First-principles data

We ran r2SCAN shifted to the HSE06 gap on orthorhombic LuVO4 (space group Cmcm) and found that its refractive index at long wavelengths is 1.98, its electronic permittivity is 3.93, its refractive index at 589 nm is 2.03, its birefringence at long wavelengths is 0.073, its birefringence at 589 nm is 0.073 and its Abbe number is 28.

We ran r2SCAN+U on tetragonal La2MnAlO6 (space group P4/mmm) and found that its largest spin moment within a sphere is 3.38 μB.

We ran r2SCAN+rVV10 on monoclinic VSe2 (space group C2/m) and found that its interband ε2 (0.5 eV) is 12, its interband ε2 (0.75 eV) is 9.3, its interband ε2 (1 eV) is 14, its interband ε2 (1.25 eV) is 17, its interband ε2 (1.5 eV) is 20 and its interband ε2 (2 eV) is 12.

We ran HSE06 on CuCo4GaSe8 (space group F-43m) and found that its calculated least direct gap is 1.50 eV, its calculated band gap with spin-orbit coupling is 0.80 eV and its calculated least direct gap with spin-orbit coupling is 1.35 eV.

We ran r2SCAN on monoclinic Sr3AuIn3 (space group C2/m) and found that its volume is 31.9 Å³/atom.

When rhombohedral La3ScS6 (space group R-3) is calculated with r2SCAN+rVV10, the hole mass (in the ab plane) is 3.5 m_e and the hole mass (along c) is 3.0 m_e.

When CrMnAl2 (space group P4mm) is calculated with r2SCAN, the mean Bader charge (Cr) is -0.26 e, the mean Bader charge (Mn) is -0.49 e and the mean Bader charge (Al) is 0.37 e.

We ran r2SCAN on tetragonal LaRhN (space group P42/mmc) and found that its energy of formation is -1.01 eV/atom.

When hexagonal Ba4Ir2CuZn (space group P-6m2) is calculated with r2SCAN+rVV10, the elastic constant (C11) is 63.4 GPa, the elastic constant (C12) is 34.1 GPa, the elastic constant (C13) is 7.1 GPa, the elastic constant (C33) is 25.7 GPa and the elastic constant (C44) is 1.1 GPa.

When orthorhombic ZrTiC (space group Pmmn) is calculated with r2SCAN (remark: metallic, and in good metals electrons carry most of the heat), the electronic thermal conductivity by Wiedemann Franz at 300 K (PBEsol) is 17 W/(m K), the bulk over shear modulus is 1.58, the longitudinal sound speed is 6.77 km/s, the transverse sound speed is 3.97 km/s, the mean sound speed is 4.40 km/s, the Debye temperature is 527 K and the minimum lattice thermal conductivity is 1.3 W/(m K).

We ran r2SCAN on tetragonal TiPt5Al (space group P4/mmm) and found that its field gradient Vzz (Ti) is -1.12 ×10²¹ V/m², its field gradient's asymmetry (Ti) is 0.00, its quadrupole coupling size (Ti) is 6.67 MHz, its highest NQR line (Ti) is 1.43 MHz and its field gradient Vzz (Al) is 0.00 ×10²¹ V/m².

We ran HSE06 on cubic LiYNiGe (space group F-43m) and found that its calculated least direct gap is 1.19 eV and its calculated band gap with spin-orbit coupling is 0.75 eV.